Calculated properties

| formula | symmetry | case | functional | remark | result |
|---|---|---|---|---|---|
| HfSn2S4Se2 | No. 12 | 2D sheet, 3L | HSE12s | - | mean electron effective mass 0.60 electron masses |
| V2AuS4 | No. 44 | - | WC | doubtful: it includes the strain energy of another functional's geometry | formation energy -0.84 eV per atom |
| Fe5PtPdNi3 | No. 38 | - | HSE06 | - | net magnetic moment 1.83 μB per atom |
| TiSe (titanium monoselenide) | No. 187 | (11-20)-oriented surface, thickness t = 6.7 Å | PBEsol | - | surface energy 1.47 J/m² |
| rhombohedral perovskite LAO | - | Nb_Al, 1/8 substitution | r2SCAN | - | lattice constant a 5.451 Å; lattice constant c 13.16 Å; mean distance from the doped site to its 6 nearest neighbours 2.065 Å; change in volume per atom 3.474 % |
| Y4ZnSe3 | No. 139 | neutral Vac_Y (next to 5 Se and 1 Zn), 32-site supercell | vdW-DF | - | density of states within about 0.4 eV of the Fermi level 0.540 states/eV per atom |
| Hf5TiC6 | P-3m1 | neutral C vacancy (site 2 of 3), 36-atom cell, from the pure elements | PET-OMat-S (machine-learned potential) | - | formation energy 0.48 eV |
| WMoS2Se2 | No. 10 | 2D sheet, 1 ML | HISS+SOC | doubtful | electron affinity 4.29 eV |